Computed values

Compound, Space group, Method, Remark, Result, experiment
Fe2Pd8Ni, C2/m, DFT (PBEsol), -, average DOS within approximately ±0.4 eV of the Fermi level 1.046 states/eV per atom; spin polarization near the Fermi level -41.29 %; highest spin moment of any atom 3.158 μB, -
PbO, Fm-3m, mBJ+SOC, doubtful: the gap is so narrow that the bands may be crossed or inverted, calculated band gap 0.10 eV, PbO (phase not stated): band gap = 2.8 eV